Computed values

RPBE ΔSCF on r2SCAN+rVV10 geometries gives a Ru atom (bonded to 10 C) of intact adsorbed Ru(EtCp)2 on Ru(0001)-(2×2) with 0.25 ML of O in hcp sites (areal coverage of 0.99 per square nanometer) (remark: its lab check passed, but had no case like this; less sure for a transition metal in a compound) a BE(Ru 3d5/2) relative to the Fermi edge with single-line experimental calibration of 280.11 eV and a Ru 3d5/2 binding energy shift relative to the substrate peak of 0.11 eV. PBEsol ΔSCF on r2SCAN+rVV10 geometries gives a Ru atom (bonded to 10 C) of intact adsorbed (2,4-dimethylpentadienyl)(ethylcyclopentadienyl)ruthenium on hydroxylated monoclinic HfO2(-111), with 2.3 terminal OH and 2.3 bridging OH per nm² (coverage 0.76 per nm²) (remark: its lab check passed, but had no case like this; its calibration, in a metal, may not carry over; less sure for a transition metal in a compound) a binding energy E_b of the ruthenium 3d5/2 level with respect to the vacuum level of the surface without adsorbates (calibrated to one measured line) of 285.49 eV. PBEsol ΔSCF on r2SCAN+rVV10 geometries gives a surface Ru atom (bonded to 6 Al and 4 Ru, and to I of the adsorbate; 0.1 Å above the adsorbate-free surface's top heavy atom; one of 6 alike) beside intact adsorbed HfI4 on clean RuAl(110) (areal coverage of 1.00 per square nanometer) (remark: its lab check passed, but had no case like this; partly dissociated, with a bond stretched by over 18%; its calibration, in a metal, may not carry over) a BE(Ru 3d5/2) relative to the Fermi edge with single-line experimental calibration of 278.59 eV. HSE06 ΔSCF on r2SCAN+rVV10 geometries predicts that a Ru atom (in a molecule with no bond to the surface; bonded to 10 C) of intact adsorbed (benzene)(1,3-cyclohexadiene)ruthenium on α-cristobalite SiO2(101) surface with 4.9 single silanol groups per nm² (areal coverage of 0.61 per square nanometer) (remark: its lab check passed, but had no case like this; its calibration, in a metal, may not carry over; less sure for a transition metal in a compound) has a binding energy E_b of the ruthenium 3d5/2 level with respect to the vacuum level of the surface without adsorbates (calibrated to one measured line) of 285.42 eV. r2SCAN ΔSCF on r2SCAN+rVV10 geometries predicts that a Ru atom (bonded to 7 C) of intact adsorbed tricarbonyl(1,3-cyclohexadiene)ruthenium on Mo(110) slab with a p(2×1) array of O adatoms in threefold-coordinated hollows (½ monolayer) (areal coverage of 0.89 per square nanometer) (remark: its lab check passed, but had no case like this; its calibration, in a metal, may not carry over; at best metastable, as a reacted form is lower; less sure for a transition metal in a compound) has a BE(Ru 3d5/2) relative to the Fermi edge with single-line experimental calibration of 280.70 eV. r2SCAN ΔSCF on r2SCAN+rVV10 geometries predicts that a Ru atom (bonded to 4 W of the surface) of reacted RuO4 (split into Ru (on W) and 4 × O (on W)) on bare W(110) (coverage 0.88 per nm²) (remark: its lab check passed, but had no case like this; its calibration, in a metal, may not carry over; other products may be lower; less sure for a transition metal in a compound) has a BE(Ru 3d5/2) relative to the Fermi edge with single-line experimental calibration of 278.95 eV. HSE06 ΔSCF on r2SCAN+rVV10 geometries predicts that a Ru atom (bonded to H and 9 C, and to Si of the surface) of intact adsorbed RuCp2 on bare β-Si3N4 (0001) surface (areal coverage of 0.67 per square nanometer) (remark: its lab check passed, but had no case like this; the surface is metastable, as it has a lower form; partly dissociated, with a bond stretched by over 18%; its calibration, in a metal, may not carry over; less sure, as electrons probably drifted into a level that the hole pulls down; less sure for a transition metal in a compound) has a binding energy E_b of the ruthenium 3d5/2 level with respect to the vacuum level of the surface without adsorbates (calibrated to one measured line) of 287.52 eV.